Calculated properties

- β-Si3N4 (P63/m), Ag on Si's site, charge -2, spin 1/2, about Cs symmetry, nucleus: Si with 4 N at 1.66 to 1.75 Å, 3.13 Å from the atom with the most spin: DD-PBE0 on HSE06 geometries Voronoi atomic spin population ρ 0.003 electrons
- H at an interstitial site near the interface between (001)-oriented bixbyite In2O3 and an amorphous Al2O3 overlayer, 0.9 Å into the bixbyite In2O3 from interface 1, bonded to 1 O at charge +1, bonded to 1 Al + 1 In at charge -1: HISS (remark: one site in one model; includes a wider rearrangement of the stack; its depth differs with its charge; the same calculation in HSE06 missed its lab check) spacing of the (q/q−1) and (q+1/q) charge transition levels, U_eff = ε(q/q−1) − ε(q+1/q), at q = 0 -4.99 eV
- metathesis reaction WH2(CH3)4 + SiH4 → WH3(CH3)3 + SiH3CH3 in the gas phase: r2SCAN-D4//ωB97X-D3(BJ) (remark: not checked against measurements) heat of reaction ΔH at 298 K -55.7 kJ mol⁻¹
- wurtzite AlN, (Be(Al) + Ca(Al)) complex, lowest formation energy configuration for each q: HSE06 (remark: not checked against measurements) ε(0/-1) − E_VBM at ΔV/V = -1.5% (hydrostatic) 1.052 eV, ε(0/-1) − E_VBM at ΔV/V = +1.5% (hydrostatic) 1.009 eV, (0/-1) charge transition level above the VBM at -2% biaxial strain in the (001) plane 1.385 eV, (0/-1) charge transition level above the VBM at +2% biaxial strain in the (001) plane 0.742 eV, CTL (0/-1) from the valence band edge at -1% strain, [100] uniaxial loading, most favourable orientation 1.174 eV, CTL (0/-1) from the valence band edge at +1% strain, [100] uniaxial loading, most favourable orientation 1.020 eV
- HfC (Fm-3m), Sb migration by the vacancy mechanism, on C's site, paired with a vacancy of C: PBEsol on r2SCAN geometries (remark: not checked against measurements; activation energies built on it missed their lab check) barrier to long-range 3D migration 3.84 eV, E_saddle,max (solute hops) − E_min (solute–vacancy pair) 3.31 eV
- gaseous SiMe2(iBu), name: isobutyldimethylsilicon: G0W0@ωB97X-D3(BJ)//ωB97X-D3(BJ) (remark: not checked against measurements) EB of occupied level 7 (numbered from the HOMO, degenerate levels grouped) 13.3 eV, EB of occupied level 8 (numbered from the HOMO, degenerate levels grouped) 13.8 eV, EB of occupied level 9 (numbered from the HOMO, degenerate levels grouped) 14.0 eV, EB of occupied level 10 (numbered from the HOMO, degenerate levels grouped) 14.4 eV, EB of occupied level 11 (numbered from the HOMO, degenerate levels grouped) 14.6 eV, EB of occupied level 12 (numbered from the HOMO, degenerate levels grouped) 15.0 eV
- tetragonal Ir1 O2 (P42/mnm), one P atom captured by the O monovacancy, P adjacent to 3 Ir and 1 O, including the cost of creating the vacancy, PH3 as P source with H2 as by-product, elemental reservoir for the removed O: r2SCAN+rVV10 on rescaled r2SCAN geometries (remark: not checked against measurements) E_sol (no ZPE) 2.70 eV, ZPE-corrected solution energy (ZPE from r2SCAN) 2.55 eV
- rupture of the Si-N bond of Si(NH2)F2-NHSiH3 (cluster model of silicon nitride) in aqueous solution by the anion HO2⁻ with its O-O bond kept, 3 additional explicit water molecules, 1 M etchant, associative mechanism: ωB97M-V/SMD//B3LYP-D4 (remark: this method missed its lab check) ΔG(separated reactants → adduct IM3) at 25 °C -45.3 kJ mol⁻¹, Gibbs free energy change at 25 °C from the separated reactants to transition state 4 (H-transfer step) -23.8 kJ mol⁻¹, ΔG(INT4) vs. separated reactants (adduct, 25 °C) -35.9 kJ mol⁻¹, free-energy difference at 25 °C (fifth transition state, with Si–N cleavage, minus separated reactants) -10.2 kJ mol⁻¹, free energy of the product complex with respect to the isolated reactants at 25 °C -49.9 kJ mol⁻¹
- bare Ge(100), with buckled dimers (p(2×2)), C atom (in C4H10Ga; bonded to 2 H, C and Ga; one of 2 alike) of reacted GaEt3 (split into C4H10Ga (on Ge) and C2H5 (on Ge)), coverage 0.78 per nm²: PBEsol ΔSCF on r2SCAN+rVV10 geometries (remark: its lab check passed, but had no case like this; other products may be lower) binding energy Eb of the carbon 1s level with respect to the vacuum level of the surface without adsorbates (calibrated to one measured line) 288.22 eV
- reaction AlH3(N(CH3)3)* → AlH3* + N(CH3)3* on Al-terminated RuAl(100) precovered with 1.9 chd per nm², 1.61 nm² cell, chd: 1,3-cyclohexadiene: rev-vdW-DF2 (remark: this method missed its lab check on clean surfaces' barriers; only an estimate, as no saddle converged; the clean surface's cell may differ in width) ETS(covered) − ETS(clean), both relative to the gas phase 0.05 eV
- thermal ALD of Mo on Mo(110) using Mo(CO)6 and CH3CH(CH3)OH, doses: 10 Pa for 2 s then 100 Pa for 10 s, with 5 s purges: a mean-field microkinetic model on rev-vdW-DF2 (worse than guessing on published processes) (remark: this model missed its lab check; the model has no sink for the precursor's carbon, so any that stays limits growth; saturation is unsure, as dense layers rebuild the surface; unlimited, CVD-like growth from an endless supply of gas, with solid C favoured) net number of Mo atoms deposited per unit area per cycle at 200 °C 52 atoms/nm²
- m-HfO2, (F(O) + Nb(Hf)) complex, charge 0, spin 1, on the O site with 3 Hf at a mean 2.08 Å, about C1 symmetry, nucleus: O with 3 Hf at 2.13 to 2.21 Å and 1 Nb at 2.20 Å, 2.2 Å from the atom with the most spin: DD-PBE0 on HSE06 geometries ¹⁷O A_iso 1.21 MHz, ¹⁷O anisotropic HFCC A_aniso (A∥ = A_iso + 2A_aniso) -1.82 MHz, ¹⁷O NQCC -0.76 MHz, Voronoi atomic spin population ρ 0.066 electrons
- Hf1 O4 Zr1 (P-1), Ca(Hf) defect, alloy with an ordered atomic arrangement: DD-RSH-CAM (remark: this charge state isn't settled) shortest Ca–O separation, defect charge +2 2.16 Å, distance of the Ca atom from the lattice site, charge +2 0.24 Å, shortest Ca–O separation, defect charge +1 2.22 Å, distance of the Ca atom from the lattice site, charge +1 0.27 Å, shortest Ca–O separation, defect charge 0 2.21 Å, distance of the Ca atom from the lattice site, charge 0 0.17 Å
- Si2H6* → 2 SiH3* over F-covered, Si-terminated Mo3Si(110) at an F density of 17.7 nm⁻², 1.35 nm² surface supercell: r2SCAN+rVV10//rev-vdW-DF2 (remark: not checked against measurements; the surface itself rearranges; it may split as it lands; the layer rearranges into a higher form than its reference, and a lower one may exist) surface reaction energy ΔE, each adsorbate in its own cell 3.26 eV
- cation–anion codoped Pca2₁ HfO2 (Gd on 6.25% of cation sites, F on 3.12% of anion sites), cell relaxed to zero stress, single Hf30Gd2O62F2 SQS, lowest-energy polarization inversion path found with no imposed uniformity, 32 f.u.: PBEsol (remark: not checked against measurements) transition-state energy for polarization switching, relative to the initial polar state 55.0 meV per formula unit
- gas-phase dissociative ionization e⁻ + Ti(NMe2)3(OSiH3) → Ti(NMe2)2(OSiH3) + NMe2⁺ (rearranged) + 2 e⁻: r2SCAN-D4//ωB97X-D3(BJ) (remark: not checked against measurements) thermodynamic threshold energy at 0 K 9.31 eV
- 4H-SiC(11-20), clean before adsorbing 3.7 H nm⁻², surface unit cell of 1.07 nm²: r2SCAN+rVV10 back bonds broken per computational cell 0
- a-In–Ga–Zn–O with cation ratio In:Ga:Zn = 2:1:3, In atom (bonded to 5 O; 3.95 Å from the defect) at an O vacancy (charge +2; the missing O was bonded to 3 In and 1 Zn; nearest metals In at 2.3 Å, In at 2.3 Å, In at 2.4 Å, Zn at 2.8 Å and Zn at 3.3 Å): HSE06 on r2SCAN geometries (remark: such values missed their lab check, which had only other elements; a learned potential made the glass) QCC C_Q for In-115 173 MHz
- cubic Ni3 Si1 (Pm-3m), Pd(Si) defect: PBEsol on r2SCAN geometries (remark: not checked against measurements) dissolution energy of Pd with elemental bulk Pd and Si as reference states 3.21 eV
- SiHI2* dissociation to SiI2* and H* on C54-phase TiSi2(131) with mixed Si/Ti termination (indexed with a < b < c): RPBE//rev-vdW-DF2 (remark: not checked against measurements) surface reaction energy ΔE, each adsorbate in its own cell 0.33 eV
- atomic O on the Si/Ti-terminated TiSi(210) surface, axes b < c < a, the most weakly bound atom of an adsorbed layer of 5.1 O atoms/nm² (5 per cell), with the others left on the surface, most stable site: rev-vdW-DF2 maximum displacement d_max of any host atom in response to all O in the supercell 0.56 Å, E_strain of the host lattice (whole cell, due to all O atoms) 1.81 eV
- α-AlF3(01-12) at its fivefold-coordinated site, reaction Al(dmae)* + 2 F* → Al vacancy + AlF2(dmae)(g) (dmae = 2-dimethylaminoethoxide) at a top Al atom (originally bonded to 5 F), surface unit cell of 1.92 nm²: HSE06-D3(BJ)//r2SCAN+rVV10 (remark: not checked against measurements) energy to desorb the etch product 5.23 eV
- attack of HF2⁻, accompanied by NH4⁺, that cleaves the Al–N bond of Al(OH)2(H2O)-NHAl(OH)2(H2O) (a molecular model of AlN) in water, explicit solvation by 3 extra waters, 1 molar etchant in preassociated form, bond from metal to entering group formed first: ωB97M-V/SMD//B3LYP-D4 (remark: this method missed its lab check; the metal has fewer neighbors than in many solids, so may react far more easily than its film; the metal may hold too few waters; ωB97M-V's barriers on metals are below measured ones; forms with a further bridge, which can be much lower, were left out) log10 k (Eyring, per bond, k in s⁻¹, 25 °C, 1 M preassociated etchant) 5.1
- layered hexagonal (held flat) AlN with Mg on 37.5% of the cation sites and Mo on 12.5% of the cation sites, stress-free, one quasi-random Al24Mg18Mo6N48 cell: LDA (remark: not checked against measurements) a lattice parameter 3.392 Å, lattice constant c 4.235 Å